rhombohedral strontium copper sulfide SrCu<sub>3</sub>S<sub>3</sub> (R-3) / DFT-r2SCAN / modulus of the copper nuclear quadrupole coupling e²Qq/h 6.85 MHz / highest-frequency Cu NQR line 3.48 MHz / principal component of the electric field gradient at the sulfur site -2.17 ×10²¹ V/m² / asymmetry parameter of the electric field gradient at S 0.39 / modulus of the sulfur nuclear quadrupole coupling e²Qq/h 3.64 MHz / highest-frequency S NQR line 1.86 MHz